DFT results

Task: estimate the MS-PBEl result for Ge5S2SeTe2 (space group Cm) (remark: doubtful: it includes the strain energy of another functional's geometry).
Answer: formation energy -0.07 eV per atom

Q: What does DFT (r2SCAN) give for the (110) surface of AuZn2Ga (space group P4/mmm) (7.4 Å film)?
A: The surface energy per unit area is 0.48 J m⁻².

Task: estimate the hybrid DFT (HSE06) result for a (100) thin film of InPd2Y2 (about 8 Å thick, with Cu for the outermost Pd).
Answer: calculated band gap 0.00 eV

Task: estimate the DFT (PBEsol) result for a Ca_Sn center (site 1 of 2) in FeSn2 (iron distannide) (space group Fmmm) (1 in 24).
Answer: DOS within ~0.4 eV of E_F 0.584 states/eV per atom, spin polarization near E_F 0.15 %, M_tot per cell 0.485 μ_B and maximum site-projected spin moment 1.796 μ_B